With DFT (PBEsol), we obtain for a 3-atom Rh cluster on bare RuAl(110) (unreacted with the surface) (remark: the same calculation in r2SCAN+rVV10 missed its lab check; the heaped form may be barely stable, or a saddle) an energy of the heaped or upright form less the flat-lying form of 2.48 eV.

Calculations on Mo4 cluster on W(110) (unreacted with the surface) with RPBE (remark: the same calculation in r2SCAN+rVV10 missed its lab check) yield an energy of the heaped or upright form less the flat-lying form of 2.25 eV.

With RPBE, we obtain for a 4-atom Cu cluster on Rh(111) (unreacted with the surface) (remark: the same calculation in r2SCAN+rVV10 missed its lab check) an energy of the heaped or upright form less the flat-lying form of 0.66 eV.

With DFT (PBEsol), we obtain for Pt_3 cluster on 1L-WSe<sub>2</sub> (unreacted with the surface) (remark: the same calculation in r2SCAN+rVV10 missed its lab check) an energy of the heaped or upright form less the flat-lying form of -0.69 eV.

Calculations on W_2/O-TiN(111) (full O layer on the next N sites) (unreacted with the surface) with r²SCAN+rVV10 (remark: this method missed its lab check; rests on an intact structure that is metastable against reacting with the surface; an idealized termination) yield an energy of the heaped or upright form less the flat-lying form of 0.94 eV.

With RPBE, we obtain for a 3-atom Pt cluster on Al(111) (unreacted with the surface) (remark: the same calculation in r2SCAN+rVV10 missed its lab check) an energy of the heaped or upright form less the flat-lying form of 2.41 eV.

Calculations on Ir_5/β-Si<sub>3</sub>N<sub>4</sub>(10-10), NH<sub>2</sub> density 4.5 nm⁻², NH density 4.5 nm⁻² (unreacted with the surface) with rev-vdW-DF2 (remark: the same calculation in r2SCAN+rVV10 missed its lab check; may include a change of the surface itself; rests on an intact structure that is metastable against reacting with the surface; the flat form isn't level) yield an energy of the heaped or upright form less the flat-lying form of -0.49 eV.

With DFT (PBEsol), we obtain for the clean distorted cubic TaN(100) surface with an adsorbed Mg_5 cluster (unreacted with the surface) (remark: the same calculation in r2SCAN+rVV10 missed its lab check; a larger cell may hold a lower, longer shape; a soft, vacancy-free slab, unlike the real crystal) an energy of the heaped or upright form less the flat-lying form of 0.64 eV.